Calculated properties

## K$_{2}$ZrPoO$_{6}$ (space group Fm$\bar{3}$m)
PET-MAD-S 1.6 (machine-learned potential) results
longitudinal wave speed c$_{L}$ in a polycrystal: 7.075 km s⁻¹
isotropic aggregate V$_{S}$: 4.162 km s⁻¹
elastic-constant Debye temperature T$_{D}$: 569.0 K

## AlB2-type chromium diboride
PBEsol results
longitudinal wave speed c$_{L}$ in a polycrystal: 9.191 km s⁻¹
isotropic aggregate V$_{S}$: 5.160 km s⁻¹
elastic-constant Debye temperature T$_{D}$: 879.1 K
experimental value: Debye temperature = 726 K

## MnCd$_{2}$ (space group P4/mmm)
PBEsol results
remark: not the ground state
longitudinal wave speed c$_{L}$ in a polycrystal: 3.706 km s⁻¹
isotropic aggregate V$_{S}$: 1.990 km s⁻¹
elastic-constant Debye temperature T$_{D}$: 239.4 K

## V$_{3}$CuN (space group Pm$\bar{3}$m)
PET-OMat-S (machine-learned potential) results
longitudinal wave speed c$_{L}$ in a polycrystal: 6.641 km s⁻¹
isotropic aggregate V$_{S}$: 2.922 km s⁻¹
elastic-constant Debye temperature T$_{D}$: 430.9 K

## ScSb (space group P213)
PET-OMat-S (machine-learned potential) results
longitudinal wave speed c$_{L}$ in a polycrystal: 4.570 km s⁻¹
isotropic aggregate V$_{S}$: 2.659 km s⁻¹
elastic-constant Debye temperature T$_{D}$: 306.0 K

## Ca$_{2}$Co$_{3}$Au (space group R$\bar{3}$m)
PBEsol results
longitudinal wave speed c$_{L}$ in a polycrystal: 4.638 km s⁻¹
isotropic aggregate V$_{S}$: 2.464 km s⁻¹
elastic-constant Debye temperature T$_{D}$: 324.2 K

## Pb$_{2}$AlTaO$_{6}$ (space group Fm$\bar{3}$m)
SevenNet-0+D3(BJ) (machine-learned potential) results
longitudinal wave speed c$_{L}$ in a polycrystal: 5.545 km s⁻¹
isotropic aggregate V$_{S}$: 2.972 km s⁻¹
elastic-constant Debye temperature T$_{D}$: 429.4 K

## Sr2VPtO6 (space group Fm-3m)
PET-OMAD-S (machine-learned potential) results
longitudinal wave speed c$_{L}$ in a polycrystal: 5.875 km s⁻¹
isotropic aggregate V$_{S}$: 2.868 km s⁻¹
elastic-constant Debye temperature T$_{D}$: 420.9 K

## CaCoIn (space group Pnma), on the lattice of CaRhIn
r2SCAN results
longitudinal wave speed c$_{L}$ in a polycrystal: 4.088 km s⁻¹
isotropic aggregate V$_{S}$: 2.158 km s⁻¹
elastic-constant Debye temperature T$_{D}$: 257.2 K

## Ta$_{8}$V$_{3}$CrIr$_{4}$ (space group Pm$\bar{3}$m)
PET-OMat-S (machine-learned potential) results
longitudinal wave speed c$_{L}$ in a polycrystal: 4.763 km s⁻¹
isotropic aggregate V$_{S}$: 2.373 km s⁻¹
elastic-constant Debye temperature T$_{D}$: 315.6 K

## MgCrRh$_{2}$ (space group P4/mmm)
r2SCAN results
longitudinal wave speed c$_{L}$ in a polycrystal: 5.506 km s⁻¹
isotropic aggregate V$_{S}$: 2.986 km s⁻¹
elastic-constant Debye temperature T$_{D}$: 410.0 K

## NbCo2Pt (space group P4/mmm), on the lattice of VCo2Pt
PBEsol results
longitudinal wave speed c$_{L}$ in a polycrystal: 6.709 km s⁻¹
isotropic aggregate V$_{S}$: 3.664 km s⁻¹
elastic-constant Debye temperature T$_{D}$: 534.1 K

## Ir$_{3}$Pb$_{7}$ (space group Im$\bar{3}$m)
SevenNet-l3i5 (machine-learned potential) results
longitudinal wave speed c$_{L}$ in a polycrystal: 2.676 km s⁻¹
isotropic aggregate V$_{S}$: 1.099 km s⁻¹
elastic-constant Debye temperature T$_{D}$: 127.3 K

## IrMn7 (space group Fm-3m)
MACE-MPA-0 (machine-learned potential) results
longitudinal wave speed c$_{L}$ in a polycrystal: 5.024 km s⁻¹
isotropic aggregate V$_{S}$: 2.874 km s⁻¹
elastic-constant Debye temperature T$_{D}$: 417.7 K